Task: estimate the PBE+D3 result for ordered InP0.5As0.5 [P-4m2] (-1.2% biaxial strain parallel to (001)).
Answer: elastic strain energy 1.902 meV atom⁻¹ and mean in-plane stress (negative in compression) -0.936 GPa

Q: What does DFT-LDA give for a sheet of MoS2 (-0.5% uniaxial strain along a shortest lattice vector)?
A: The elastic strain energy is 0.307 meV atom⁻¹ and the σ_2D (uniaxial, tensile positive) is -0.708 N/m.